Computed values

tetragonal iridium oxide in P4₂/mnm, no. 136, vacancy-mediated migration of cobalt, Ir-site substitutional–vacancy pair, vacancy also on the Ir site | optB86b-vdW on r2SCAN geometries | magnetic moment of Co (in the lowest state): 0 μB